According to PBE, a neutral Al antisite on the Ni site in RuNiAl3 [I4mm] (25-atom cell, from the pure elements) (remark: doubtful: it includes the strain energy of another functional's geometry) has a defect formation energy of 1.7 eV. According to r2SCAN, the neutral Cl vacancy in RbNiCl3 (rubidium nickel chloride) [P63/mmc] (30-atom cell, from the pure elements) (remark: doubtful: it includes the strain energy of another functional's geometry) has a defect formation energy of 2.7 eV.